First-principles data

According to DFT (PBE), a (110)-cut slab of NiAl (around 8 angstroms thick, outermost aluminum swapped out for gallium) has a D(E) averaged from about 0.2 eV below to about 0.2 eV above E$_{F}$ of 0.528 states/eV per atom.
According to r2SCAN meta-GGA, HfTiGeSi$_{3}$ (C2, #5) has a D(E) averaged from about 0.2 eV below to about 0.2 eV above E$_{F}$ of 0.325 states/eV per atom.
When MoO3 (Pnma) is measured, the electron affinity is 6.4 eV. At the PBE0@PBE level, a two-dimensional structure of α-MoO$_{3}$ (Pnma, #62) (1-layer slab) shows an electron affinity χ of 6.0 eV.
At the PET-OMat-S (machine-learned potential) level, AlBNSb (R3m, #160) shows an atomic volume of 15 Å³ per atom.
At the PET-OMAD-S (machine-learned potential) level, ZrSn$_{3}$O$_{8}$ (R$\bar{3}$, #148) shows a bulk modulus B of 213 GPa.
Measurements on bulk Ti (P63/mmc) find a band gap of 0 eV (a metal, no gap). According to DFT (PBEsol), the (10$\bar{1}$0) surface of alpha-Ti (10.1 Å thick film) has a computed energy band gap of 0.0 eV.
According to DFT (PBE), the neutral point defect Al$_{\mathrm{i}}$ in wurtzite AlN (P6$_{3}$mc, #186) (+1% biaxial (0001) strain, 36-atom supercell, Al-rich conditions) (remark: doubtful: it includes the strain energy of another functional's geometry) has an E$_{form}$ of 10.2 eV.
At the PET-OMat-S (machine-learned potential) level, Zn substituting for Hg (site 2 of 2) in Hg6Si2O7 (C2/m) (1 in 12) shows a substitutional energy of -0.9 eV.
At the r2SCAN meta-GGA level, a (100)-cut slab of ThSb$_{2}$ (around 9 angstroms thick, outermost antimony swapped out for bismuth) (remark: doubtful) shows a D(E) averaged from about 0.2 eV below to about 0.2 eV above E$_{F}$ of 0.647 states/eV per atom.
At the DFT (PBEsol) level, the neutral point defect Al$_{\mathrm{Ga}}$ (next to 3 As and 1 P) in Ga$_{2}$AlP$_{2}$As (P3m1, #156) (pure-element reservoirs, 24-atom supercell) shows an E$_{form}$ of -0.2 eV.
According to DFT (PBEsol), the (10-10) surface of Pt2Al3 (P-3m1) (14.6 Å film) has a work function of 4.7 eV.
According to PBEsol+D3(BJ), the (110) surface of Na4H3F (P4/mmm) (7.1 Å film) (remark: doubtful: it includes the strain energy of another functional's geometry) has a surface formation energy of 0.5 J/m².
At the DFT (PBEsol) level, the point defect Si$_{\mathrm{Al}}$ (7-fold site) in EuGaAl$_{2}$As (P3m1, #156) (1 in every 12 substituted) shows a total magnetic moment per cell of 41.54 Bohr magnetons and a maximum spin magnetic moment on a single atom of 6.683 Bohr magnetons.
According to DFT (PBE), the (100) surface of LaPd$_{2}$Sb$_{2}$ (P4/nmm, #129) (9.4 Å thick film) has a surface formation energy of 0.7 J/m².
At the PBE+D3(BJ) level, the point defect As$_{\mathrm{Te}}$ (site 2 of 2) in InGa$_{3}$Te$_{2}$S$_{2}$ (P3m1, #156) (1 in every 8 substituted) shows a unit cell dimension a of 3.900 angstrom, a length of lattice vector c of 16.11 angstrom, a ⟨d⟩ from the doped site to its 3 NNs of 2.447 angstrom and an atomic volume change ΔΩ/Ω$_{0}$ of -2.149 %.
According to DFT (PBEsol), the (11-20) surface of B4N3P (P3m1) (5.4 Å film) has an electron affinity χ of 4.2 eV.
According to HSE06@PBE, the (100) surface of Cd$_{2}$HgF$_{6}$ (Immm, #71) (7.7 Å thick film) has an electron affinity χ of 4.8 eV.
According to DFT-LDA, the (010) surface of GeSiP$_{2}$ (Cm, #8) (6.9 Å thick film) (remark: doubtful: it includes the strain energy of another functional's geometry) has a surface formation energy of 0.9 J/m².
According to PET-OMat-S (machine-learned potential), Hf$_{3}$NiSi$_{4}$ (Pm, #6) has a Debye temperature from elastic constants of 302.5 K.
At the DFT (PBEsol) level, KNaTaNbO6 (F-43m) shows a largest normal-mode wavenumber at the simulation cell's Brillouin-zone center of 926.1 cm^-1.
According to r2SCAN meta-GGA, HfTiMo$_{2}$Si$_{4}$ (C2/m, #12) has an atomic volume of 15 Å³ per atom.
According to DFT (PBEsol), the (001) surface of β-SnF$_{2}$ (16.5 Å thick film) has an ionization potential (IP) of 5.7 eV.
According to MS2, the (100) surface of TiPdSi$_{2}$ (P2$_{1}$/m, #11) (9.7 Å thick film) has a work function of 4.6 eV.
At the MACE-MPA-0 (machine-learned potential) level, In substituting for Al in MoRu2Al (Fm-3m) (1 in 8) shows a substitutional energy of 1.8 eV.
According to DFT (PBEsol), Fe$_{3}$CoNi$_{4}$ (Pm, #6) has a mean interatomic distance between cobalt and its 12 nearest neighbouring atoms of 2.468 angstrom and a mean interatomic distance between nickel and its 12 nearest neighbouring atoms of 2.470 angstrom.
At the r2SCAN meta-GGA level, Ta3W4 (R3) shows a unit cell dimension a of 11.99 angstrom and a length of lattice vector c of 2.805 angstrom.
According to PBEsol+D3(BJ), the point defect Se$_{\mathrm{Te}}$ in trigonal Te (P3$_{1}$21, #152) (1 in every 27 substituted) (remark: doubtful: it includes the strain energy of another functional's geometry) has a substitutional energy of 0.0 eV.
According to DFT-LDA, the (10$\bar{1}$1) surface of A-type Lu$_{2}$O$_{3}$ (P$\bar{3}$m1, #164) (8.1 Å thick film) has an ionization potential (IP) of 5.9 eV.
According to WC, the (001) surface of rock-salt TaC (Fm$\bar{3}$m, #225) (4.4 Å thick film) has a computed energy band gap of 0.0 eV.
According to PBE+D3(BJ), Sn$_{2}$GeSe$_{6}$ (C2/m, #12) has an atomic volume of 24 Å³ per atom.
According to PBE+D3(BJ), the neutral point defect V$_{\mathrm{S}}$ in W$_{2}$SSe$_{3}$ (P3m1, #156) (24 atoms per supercell) has an average outward displacement of the defect's nearest neighbors of -0.046 angstrom and a maximum host-atom displacement of 0.053 angstrom.
According to PET-OMat-S (machine-learned potential), the (001) surface of Ru$_{2}$Al$_{3}$ (I4/mmm, #139) (7.1 Å thick film) has a surface formation energy of 1.2 J/m².